Calculated properties

Crystal & Space group & Case & Functional & Remark & Result & experiment \\
\hline
zinc-blende aluminium antimonide & - & (111) in-plane biaxial strain of +2% & r2SCAN & - & a-axis lattice constant 6.246 Å; crystallographic density D$_x$ 4.056 g/cm^3; average nearest-neighbour interatomic distance 2.681 Å; smallest first-neighbour distance of antimony 2.681 Å; first-shell Sb bond distance (max.) 2.713 Å; strain perpendicular to the (111) plane -0.990 % & unstrained AlSb (F-43m): density = 4218 kg/m³ (298 K); unstrained AlSb (sphalerite, F-43m): a = 6.136 Å (298 K) \\
chalcopyrite magnesium silicon diphosphide & I-42d, #122 & at p = 0.5 GPa & r2SCAN & without LO-TO splitting & ω$_{max}$(Γ) 485 cm⁻¹ & - \\